First-principles data

Task: estimate the PET-OMAD-S (machine-learned potential) result for a neutral Y vacancy (V_Y) in YZnGa2 [P4/mmm, No. 123] (32-atom cell, from the pure elements).
Answer: formation energy E_f 3.10 eV

Q: What does GGA-PBEsol give for a (001)-oriented surface of LaRuSn [C2/m, No. 12] (19.9 Å film)?
A: The workfunction is 2.88 eV.

Q: What does GGA-PBEsol give for P substituting for O (P_O) (site 1 of 4) in Mg7ZnO8 [Pmmm, No. 47] (1 in 16) (remark: doubtful)?
A: The total spin magnetic moment of the cell is 0.500 Bohr magnetons and the maximum local spin moment is 0.143 Bohr magnetons.

Q: What does r²SCAN+D3(BJ)-ATM give for TiMo7 [P4/mmm]?
A: The N(E) within ~0.4 eV of EF is 0.515 states/eV per atom.

Task: estimate the GGA-PBEsol result for a neutral P-on-Sb antisite defect (P_Sb) in La4SbP2Se [P2/m, No. 10] (32-atom cell).
Answer: N(E) within ~0.4 eV of EF 0.308 states/eV per atom

Task: estimate the r²SCAN result for a (110)-oriented surface of HgZnSe2 [I-42d, No. 122] (4.2 Å film).
Answer: EA 3.88 eV

Q: What does r²SCAN give for the (10-10) surface of IrCo2Pt [R-3m] (7.6 Å film)?
A: The workfunction is 4.93 eV.

Task: estimate the r²SCAN result for Cu substituting for Cd in MgCd2ZnO4 [C2/m] (1 in 8).
Answer: substitutional energy 1.54 eV

Task: estimate the MVS result for a (010)-oriented surface of TaPt2 [Immm, No. 71] (9.8 Å film).
Answer: N(E) within ~0.2 eV of EF 0.699 states/eV per atom

Task: estimate the HSEsol result for Mn2Hg5 [P4/mbm, No. 127].
Answer: N(E) within ~0.4 eV of EF 0.329 states/eV per atom, spin polarisation near the Fermi level -17.07 % and maximum local spin moment 4.480 Bohr magnetons
When Mn2Hg5 (P4/mbm) is measured, the ordered moment is 4.5 μB (tetragonal, for Mn, 4.2 K).

Q: What does HSE give for Pt2SSe [P-4m2, No. 115]?
A: The calculated width of the largest electronic gap close to EF is 1.370 eV and the calculated electronic gap between occupied and empty levels is 1.370 eV.

Q: What does SevenNet-l3i5 (machine-learned potential) give for Mg2NiAl3 [P63/mmc, No. 194]?
A: The VRH shear modulus G is 34.27 GPa, the Young's modulus (Voigt–Reuss–Hill average) is 89.63 GPa, the elastic stiffness c11 is 118.6 GPa, the elastic stiffness c12 is 58.18 GPa, the elastic stiffness c13 is 54.63 GPa and the elastic stiffness c33 is 127.2 GPa.

Q: What does r²SCAN give for a neutral Sn interstitial in Sn2Ge13Si [Cm] (32-atom cell) (remark: doubtful: a label or description may not fit the structure that was computed)?
A: The N(E) within ~0.4 eV of EF is 0.099 states/eV per atom.

Task: estimate the r²SCAN+D4 result for BaBi2F12 [P-1].
Answer: volume per atom 14.7 A^3/atom

Q: What does GGA-PBEsol give for the (10-10) surface of KFeMo2O8 [P-3m1] (14.8 Å film)?
A: The EA is 5.31 eV.

Task: estimate the PET-OMat-S (machine-learned potential) result for Hf3TiAs4 [P3m1].
Answer: elastic stiffness c44 109.4 GPa, polycrystalline Poisson's ratio ν (Hill average) 0.272, isotropic aggregate VP 4.734 km s⁻¹, aggregate shear-wave velocity VS 2.647 km s⁻¹ and elastic-constant Debye temperature TD 326.6 K

Q: What does HSEsol give for a (10-10)-oriented surface of ZrRhAs [P-62m, No. 189] (5.7 Å film) (remark: doubtful: the cells may differ in a second way, such as a distortion that only some of them made, so their differences needn't come from the stated change)?
A: The N(E) within ~0.2 eV of EF is 0.620 states/eV per atom.

Task: estimate the r²SCAN result for a neutral Co vacancy (V_Co) in CoAl3 [P63/mmc, No. 194] (32-atom cell).
Answer: N(E) within ~0.4 eV of EF 0.241 states/eV per atom

Q: What does r²SCAN give for a (100)-oriented surface of Ir4Ni [I4/m, No. 87] (14.9 Å film)?
A: The N(E) within ~0.2 eV of EF is 1.242 states/eV per atom.

Q: What does r²SCAN+rVV10 give for As substituting for Al in AgAlO2 [P63/mmc] (1 in 8)?
A: The calculated width of the largest electronic gap close to EF is 0.303 eV and the calculated electronic gap between occupied and empty levels is 0.303 eV.
As measured, undoped AgAlO2 (β, cristobalite type) has a band gap of 2.95 eV.

Task: estimate the r²SCAN result for a neutral Co vacancy (site 1 of 2) in Fe5Co3 [P4/mmm] (32-atom cell).
Answer: average outward displacement of the defect's nearest neighbors -0.073 Å and displacement d_max of the most displaced host atom 0.073 Å

Q: What does GGA-PBEsol give for a neutral Sr vacancy (V_Sr) in NaSrAs [F-43m, No. 216] (24-atom cell)?
A: The total spin magnetic moment of the cell is 2 Bohr magnetons and the maximum local spin moment is 0.317 Bohr magnetons.

Q: What does LDA give for an isolated sheet of TiBi [P4/nmm, No. 129] (1 layer)?
A: The calculated electronic band gap is 0.00 eV.

Q: What does HISS give for a thin film exposing the (110) face of Ti4AlSb (about 10 Å thick (on the ordered crystal's own axes), with Ta for the outermost Ti)?
A: The calculated electronic band gap is 0.00 eV.

Task: estimate the HISS result for a (110)-oriented surface of Sc3CuO [Cmcm, No. 63] (9.4 Å film).
Answer: workfunction 3.24 eV

Task: estimate the HSE result for Ga3Al2As2Sb3 [I-4m2, No. 119].
Answer: volume per atom 26.5 A^3/atom

Q: What does LDA give for the (110) surface of Li2CdSb [Fm-3m] (7.1 Å film)?
A: The surface energy σ is 0.68 J m-2.

Task: estimate the PET-OMat-S (machine-learned potential) result for Ge4C [C2/m, No. 12].
Answer: ΔHf 0.37 eV/atom

Q: What does GGA-PBEsol give for Sc substituting for Ir in IrGe4 [P3121] (11.1% Sc)?
A: The N(E) within ~0.4 eV of EF is 0.297 states/eV per atom.

Q: What does MS-PBEl give for a neutral vanadium vacancy (Vac_V) in Ti4TaV3C4 [R3m, No. 160] (24-atom cell)?
A: The N(E) within ~0.4 eV of EF is 0.664 states/eV per atom.

Q: What does r²SCAN give for MgPt5Al2 [I4/mmm, No. 139]?
A: The N(E) within ~0.2 eV of EF is 0.292 states/eV per atom.

Q: What does r²SCAN give for a (001)-oriented surface of BaNiGe [Cmce, No. 64] (7.7 Å film)?
A: The workfunction is 3.96 eV.